Formula; Symmetry; Functional; Result
monoclinic Hf₄AlSi₄; C2/m, no. 12; DFT-r2SCAN; "elastic constant (C11) 311 GPa; elastic constant (C12) 98.3 GPa; elastic constant (C13) 69.7 GPa; elastic constant (C22) 242 GPa; elastic constant (C23) 123 GPa; elastic constant (C33) 250 GPa"
monoclinic Ba₂BSe₄; P2₁/m, no. 11; r2SCAN+rVV10; "elastic constant (C11) 49.8 GPa; elastic constant (C12) 19.9 GPa; elastic constant (C13) 18.0 GPa; elastic constant (C22) 91.7 GPa; elastic constant (C23) 26.2 GPa; elastic constant (C33) 42.2 GPa"
rhombohedral CoTiF₆; R3̄, no. 148; r2SCAN+U; elastic constant (C15) -5.4 GPa
MnPtSe4; C2/m; r2SCAN+rVV10; "elastic constant (C44) 29.6 GPa; elastic constant (C55) 17.8 GPa; elastic constant (C66) 31.6 GPa; elastic constant (C15) -13.0 GPa; elastic constant (C25) -10.4 GPa; elastic constant (C35) -27.1 GPa"
tetragonal Ti₄Fe₃Ru; P4/mmm, no. 123; DFT-r2SCAN; "elastic constant (C11) 430 GPa; elastic constant (C12) 100 GPa; elastic constant (C13) 102 GPa; elastic constant (C33) 427 GPa; elastic constant (C44) 90.3 GPa; elastic constant (C66) 92.9 GPa"
tetragonal Mo₂CrPtN; P4/mmm, no. 123; DFT-r2SCAN; "elastic constant (C11) 556 GPa; elastic constant (C12) 133 GPa; elastic constant (C13) 140 GPa; elastic constant (C33) 338 GPa; elastic constant (C44) 116 GPa; elastic constant (C66) 91.1 GPa"
orthorhombic TmFeO₃; Pnma, no. 62; r2SCAN+U; "elastic constant (C44) 85.7 GPa; elastic constant (C55) 89.0 GPa; elastic constant (C66) 122 GPa"
triclinic TaTe₂Br₆; P1̄, no. 2; r2SCAN+rVV10; "elastic constant (C44) 10.5 GPa; elastic constant (C55) 9.0 GPa; elastic constant (C66) 5.8 GPa; elastic constant (C14) 1.4 GPa; elastic constant (C15) -2.8 GPa; elastic constant (C16) -1.6 GPa"